[LAK on r2SCAN geometries] amorphous indium zinc oxide with an atomic In:Zn ratio of 1:5, O atom (bonded to 1 In and 3 Zn; 3.65 Å from the defect) at interstitial H (charge -1; as a hydroxyl; nearest metals In at 2.3 Å, Zn at 2.4 Å, Zn at 2.5 Å, Zn at 2.5 Å and Zn at 2.6 Å) (remark: such values missed their lab check; a learned potential made the glass; metals trap two of the electrons, and in HSE06 such forms are almost never as stable as charge +1): C_Q(¹⁷O) = -2.31 MHz
[HSE06 on r2SCAN+rVV10 geometries] samarium orthoaluminate [Pnma, #62] (remark: 4f levels left out): calculated band-gap energy = 6.0 eV
[DFT-HSE06] Hf0.5Zr0.5O2 (polar orthorhombic, Pca2_1) co-doped with Al on 3.12% and Ga on 3.12% of cation sites, with charge-compensating vacancies on 1.56% of the O sublattice, no applied stress, random alloy modelled by one Hf15Zr15AlGaO63 SQS, single-domain, axis convention: 1 the longest axis, 3 parallel to P on the fluorite-referenced branch (remark: not checked against measurements): elastic modulus C11 = 307 GPa, elastic modulus C22 = 393 GPa, elastic modulus C33 = 402 GPa, elastic modulus C23 = 131 GPa, elastic modulus C13 = 89 GPa, elastic modulus C12 = 118 GPa
[rev-vdW-DF2] CHOH* → HCO* + H* on Ir(211) (remark: this method missed its lab check): forward barrier E_a,fwd, referenced to the adsorbed reactant = 0.68 eV
[detailed balance with unit sticking on rev-vdW-DF2] HI adsorbed on Si-terminated PtSi(011) (axes b < a < c) (remark: this method missed its lab check on binding energies; some starts fell apart, so it may be short-lived): base-10 logarithm of the desorption rate constant in s⁻¹ at 200 °C = 11.7, base-10 logarithm of the desorption rate constant in s⁻¹ at 300 °C = 12.1, base-10 logarithm of the desorption rate constant in s⁻¹ at 400 °C = 12.4
[ωB97M-V//ωB97X-D3(BJ)] gaseous WCl5(PMe3), name: pentachloro(trimethylphosphine)tungsten: W(5d) character of the attached electron's orbital at the anion's equilibrium geometry = 67 %, Cl(3p) character of the attached electron's orbital at the anion's equilibrium geometry = 29 %, √⟨r²⟩ of the excess-electron orbital at the anion's equilibrium structure = 1.8 Å
[DFT-HSE06] an interstitial H2 molecule in amorphous InGaZnO4 of low density (5.53 g/cm³), Fermi level at the conduction band minimum, against H2 gas (remark: a learned potential made the glass; not checked against measurements): std. dev. of E_form among sites neighboring voids where H2 does not dissociate (charge 0) = 0.06 eV
[harmonic transition-state theory on r2SCAN+rVV10//rev-vdW-DF2] dissociation step Mo(HI)NI(ad) → MoNI(ad) + HI(ad) on β-Mo2N(001) with mixed Mo/N termination (remark: the same calculation in rev-vdW-DF2 missed its lab check on barriers; no saddle, and the path may rise further; a reactant or product has no intact minimum): log10 of the reverse rate constant in s⁻¹ at 300 °C, per site at unit coverages = 8.8
[HSE06 on r2SCAN geometries] non-crystalline In–Ga–Zn oxide with [In]:[Ga]:[Zn] = 1:2:1, O atom (neighbours Zn at 1.83 Å (which has 3 O), Ga at 1.88 Å (5 O), Zn at 2.15 Å (5 O), In at 2.33 Å (6 O); 2.44 Å from the defect) at an O vacancy holding one H (charge -1; as H on metal; the missing O was bonded to 1 Ga and 3 Zn; nearest metals Zn at 1.7 Å, Zn at 1.8 Å, Zn at 2.3 Å, Ga at 2.8 Å and In at 3.5 Å) (remark: such values missed their lab check; a learned potential made the glass; metals trap two of the electrons, and in HSE06 such forms are almost never as stable as charge +1): C_Q(¹⁷O) = -3.56 MHz, EFG asymmetry parameter η = 0.57
[B3LYP-D4/C-PCM] transition state 1 in the aqueous-phase Ga–O scission of the Ga2O3 model cluster Ga(OH)F(H2O)-OGa(OH)2(H2O) by HCl, 3 further explicit waters, etchant at 1 mol/L, its parts already together, a path on which the metal first binds the new group; at this point: Ga-Cl forms: interatomic distance r(Ga-O) for the bond to the departing group = 1.899 Å, magnitude of the unstable-mode frequency = 42 cm-1, gallium–chlorine separation along the forming bond = 3.159 Å, ∠(incoming group···central atom–leaving group) = 68 degrees
[DFT-PBEsol] interstitial B at the coincidence interface of tetragonal MoSi2(110) with N-terminated TiN(111), one solute atom per 0.71 nm², matched at 4:9 surface cells, rotated by 0.1°, TiN strained by 0.9% and 0.6% (remark: not checked against measurements; an idealized interface, with no sites tried inside the TiN): most negative segregation energy from an interstitial site in bulk MoSi2 (negative if segregation is favoured) = -2.96 eV
[B2GP-PLYP-D3(BJ)//ωB97X-D3(BJ)] dissociative attachment process e + AlHF → H⁻ + AlF in the gas phase (remark: not checked against measurements): thermochemical threshold E_th(0 K) = 0.87 eV
[r2SCAN on r2SCAN+rVV10 geometries] bare Ru(0001) surface, surface Ru atom (bonded to 9 Ru, and to Cl of the adsorbate; level with the adsorbate-free surface's top heavy atom; one of 3 alike) beside reacted HfCp2Cl2 (split into C10H10ClHf (on Ru) and Cl (on Ru)), surface coverage 0.99 nm⁻² (remark: other products may be lower): Bader charge on Ru in the ground state = 0.08 e, q_Bader(Ru) with the core hole (hole charge included) = -0.21 e, range (max − min) of Ru 3d5/2 shifts over like atoms in the initial-state approximation = 0.08 eV
[RPBE//rev-vdW-DF2] Al3Sc(111) slab with Al/Sc termination carrying adsorbed Al(acac)(CH3)2, acac: acetylacetonate (remark: the same calculation in rev-vdW-DF2 missed its lab check): ΔE_ads (negative for stable adsorption) = 0.57 eV, formation energy relative to Al(s), CH4(g), H2O(g) and H2(g) = 6.37 eV
[r2SCAN ΔSCF on r2SCAN+rVV10 geometries] bare Rh(111) surface, O atom (bonded to C; O-C 1.19 Å) of intact adsorbed dicobalt hexacarbonyl tert-butylacetylene, surface coverage 1.01 nm⁻² (remark: its lab check passed, but had no case like this; at best metastable, as a reacted form is lower): O 1s core-level binding energy (CLBE, Fermi-level reference, aligned to one measured peak) = 531.26 eV
[DFT (LDA)] wurtzite Al0.75Sc0.25N with 50% Ga on the cation sublattice, no applied stress, one quasirandom Ga24Sc12Al12N48 supercell, single-domain homogeneous reversal by way of the h-BN-type structure (remark: the same calculation in r2SCAN+rVV10 missed its lab check; real films switch at far lower fields): ideal coercive field from the steepest point of the switching energy profile, forward = 22.4 MV/cm, homogeneous-switching coercive field from the path's steepest slope, backward = 22.0 MV/cm